* Ba$_{2}$Pd$_{6}$PtSb [#12]: r2SCAN absorption cross section per unit volume of a small sphere in water from 400 to 700 nm 17 μm²/μm³, absorption cross section per unit volume of a small sphere in water from 700 to 1350 nm 6.1 μm²/μm³
* NiIrSe4 [P2/m]: r2SCAN+rVV10 absorption cross section per unit volume of a small sphere in water from 400 to 700 nm 19 μm²/μm³, absorption cross section per unit volume of a small sphere in water from 700 to 1350 nm 4.7 μm²/μm³
* Sr2Cu2Zn15 [R-3m]: r2SCAN absorption cross section per unit volume of a small sphere in water from 400 to 700 nm 13 μm²/μm³, absorption cross section per unit volume of a small sphere in water from 700 to 1350 nm 3.2 μm²/μm³
* La$_{4}$SiPSe$_{2}$ [#10]: r2SCAN+rVV10 absorption cross section per unit volume of a small sphere in water from 400 to 700 nm 12 μm²/μm³, absorption cross section per unit volume of a small sphere in water from 700 to 1350 nm 8.1 μm²/μm³
* Hf2ZrNi2AuZn3 [Amm2]: r2SCAN absorption cross section per unit volume of a small sphere in water from 400 to 700 nm 13 μm²/μm³, absorption cross section per unit volume of a small sphere in water from 700 to 1350 nm 5.5 μm²/μm³
* CaPd$_{6}$Si$_{4}$ [#187]: r2SCAN absorption cross section per unit volume of a small sphere in water from 400 to 700 nm 18 μm²/μm³, absorption cross section per unit volume of a small sphere in water from 700 to 1350 nm 5.9 μm²/μm³
* Ti2TaB4 [Immm]: r2SCAN absorption cross section per unit volume of a small sphere in water from 400 to 700 nm 13 μm²/μm³, absorption cross section per unit volume of a small sphere in water from 700 to 1350 nm 4.7 μm²/μm³
* Sc$_{2}$FeNiC [#123]: r2SCAN absorption cross section per unit volume of a small sphere in water from 400 to 700 nm 17 μm²/μm³, absorption cross section per unit volume of a small sphere in water from 700 to 1350 nm 7.3 μm²/μm³
* ScMgCu$_{4}$Al$_{2}$ [#123]: r2SCAN absorption cross section per unit volume of a small sphere in water from 400 to 700 nm 18 μm²/μm³, absorption cross section per unit volume of a small sphere in water from 700 to 1350 nm 4.9 μm²/μm³
* Ca$_{2}$Pt$_{2}$Sn$_{3}$ [#12]: r2SCAN absorption cross section per unit volume of a small sphere in water from 400 to 700 nm 20 μm²/μm³, absorption cross section per unit volume of a small sphere in water from 700 to 1350 nm 5.9 μm²/μm³
* LaMgPd$_{4}$Ga$_{2}$ [#166]: r2SCAN absorption cross section per unit volume of a small sphere in water from 400 to 700 nm 30 μm²/μm³, absorption cross section per unit volume of a small sphere in water from 700 to 1350 nm 3.4 μm²/μm³
* Li$_{2}$Pt$_{3}$Sb$_{2}$ [#160]: r2SCAN absorption cross section per unit volume of a small sphere in water from 400 to 700 nm 24 μm²/μm³, absorption cross section per unit volume of a small sphere in water from 700 to 1350 nm 5.2 μm²/μm³